{"compound": "amorphous SiO₂ with a surface concentration of 1.4 free –OH sites/nm²", "system": "etch step (*O)3Si(OH) + HCl(g) → (*O)3SiCl + H2O(g) (HCl replacing OH), at the Si atom initially coordinated to four O atoms at 1.62, 1.64, 1.64 and 1.66 Å, breaking the 1.62 Å bond, 1.45 nm² supercell", "method": "RPBE//r²SCAN+rVV10", "remark": "not checked against measurements; one patch of a glass that a learned potential made; one site of one small amorphous model; the surface is metastable, as it has a lower form", "E_ads = E(surface + reactant) − E(surface) − E(reactant) [eV]": 0.14}
{"compound": "Si(100)-(2×1), with one I on each dimer atom", "system": "etch step (*Si)2(*SiI)SiI + I(g) → Si-I-Si, with the radical bridging the two atoms whose bond has parted (I• breaking the Si-Si back bond), 1.18 nm² cell", "method": "RPBE//r²SCAN+rVV10", "remark": "not checked against measurements; includes the strain of a crowded layer; without the halogen atom's spin-orbit coupling", "E_ads of the reactant prior to reaction (more negative = stronger binding) [eV]": -0.26}
{"compound": "Ge(111) surface with each topmost Ge atom bonded to one H atom", "system": "etch step (*Ge)GeBr3 + H2O(g) → *GeH + GeBr3(OH)(g) (H2O breaking the last Ge-Ge back bond), computational cell spanning 1.25 nm² in the surface plane", "method": "RPBE//r²SCAN+rVV10", "remark": "not checked against measurements", "E_ads = E(surface + reactant) − E(surface) − E(reactant) [eV]": 0.03, "relative energy of the separated products (separated reactants = 0) [eV]": 0.19, "energy of the adsorbed products relative to the separated reactants [eV]": 0.37, "desorption energy E_des of the volatile product [eV]": -0.18}
{"compound": "hydroxylated monoclinic HfO2(-111), with 2.3 terminal OH and 2.3 bridging OH per nm²", "system": "reaction O-GaEt2* + H2O → O-GaEt(OH)* + C2H6 (co-reactant's ligand exchange; following O-H* + GaEt3 → O-GaEt2* + C2H6; the grafted Ga is bonded to one O and one OH of the surface), 1.31 nm² cell", "method": "ωB97M-V//r²SCAN+rVV10", "remark": "not checked against measurements", "adsorption energy before reaction, E(adsorbed) − E(separated) [eV]": -1.41, "reaction energy after desorption of the gaseous product, relative to the separated reactants [eV]": -1.57, "reaction energy ΔE, separated reactants → adsorbed products (before desorption) [eV]": -1.97, "desorption energy E_des (gaseous product) [eV]": 0.40}
{"compound": "hydroxylated α-Al₂O₃(0001) surface bearing 15.3 bridging OH per nm²", "system": "reaction O-H* + Y(MeCp)3 → O-Y(MeCp)2* + MeCpH (first ligand exchange), calculated in a cell of 1.37 square nanometers", "method": "r²SCAN+rVV10", "remark": "not checked against measurements; a ligand has slipped in that state", "E(pre-reaction complex) − E(surface) − E(gas-phase reactant) [eV]": -1.04}
{"compound": "β-Si₃N₄(0001) with a mixed termination of 6.0 NH₂ nm⁻² and 6.0 NH nm⁻²", "system": "etch step (*N)2(*NH)Hf(NH2) + HF(g) → (*N)2(*NH)HfF + NH3(g) (HF replacing NH2; Hf in place of the reacting Si atom; the site also has a dative bond to *NH), computational cell spanning 1.50 nm² in the surface plane", "method": "HSE06-D3(BJ)//r²SCAN+rVV10", "remark": "not checked against measurements; a proton is already shared or passed in the adsorbed state", "E_ads = E(surface + reactant) − E(surface) − E(reactant) [eV]": -1.00}
{"compound": "hydroxylated β-Ga₂O₃(010) surface (5.8 terminal OH nm⁻², 5.8 bridging OH nm⁻²)", "system": "reaction OH* + HCOOH → O2CH* + H2O (surface group's replacement), cell cross-section 1.37 nm² parallel to the surface", "method": "HSE06-D3(BJ)//r²SCAN+rVV10", "remark": "not checked against measurements", "adsorption energy before reaction, E(adsorbed) − E(separated) [eV]": -1.04, "reaction energy after desorption of the gaseous product, relative to the separated reactants [eV]": -0.41, "energy change from the separated reactants to the separated products, at the energetically preferred site found [eV]": -0.51, "reaction energy ΔE, separated reactants → adsorbed products (before desorption) [eV]": -1.10, "desorption energy E_des (gaseous product) [eV]": 0.69}
{"compound": "otherwise clean GaAs(111)A-2×2", "system": "reaction AsH3(g) + Cl* → AsH2* + HCl(g) (exchange with a surface group; the molecule's H atom bonds to the surface group's Cl atom, and the rest of the molecule stays on the surface) at a surface Ga atom, a neighbouring As bears H, 1.66 nm² cell", "method": "HSE06-D3(BJ)//r²SCAN+rVV10", "remark": "not checked against measurements", "adsorption energy before reaction, E(adsorbed) − E(separated) [eV]": -0.71, "reaction energy after desorption of the gaseous product, relative to the separated reactants [eV]": 0.88, "reaction energy ΔE, separated reactants → adsorbed products (before desorption) [eV]": 0.39, "desorption energy E_des (gaseous product) [eV]": 0.49}